Computed values

formula	case	functional	remark	quadrupole coupling C_Q of ¹⁷O [MHz]	field-gradient asymmetry η
melt-quenched amorphous InGaZnO4 (quench rate 3 K/ps)	O atom (bonded to 1 In, 1 Ga and 1 Zn; 2.64 Å from the defect) at interstitial H (charge -1; as H on metal; nearest metals Zn at 1.7 Å, Zn at 1.9 Å, In at 2.2 Å, Ga at 2.7 Å and Ga at 3.1 Å)	r2SCAN	such values missed their lab check; a learned potential made the glass; usually not the lowest form at this charge; includes a lasting rearrangement of the glass	5.37	0.28